Calculated properties

Compound  Space group  Theory  Result
ordered Cs₀.₅K₀.₅F  #227  HSE06  theoretical least direct gap 7.47 eV
RhLuS₃  #62  r2SCAN  density 6.87 g/cm³; energy above competing phases 106 meV/atom; cohesive energy 5.10 eV/atom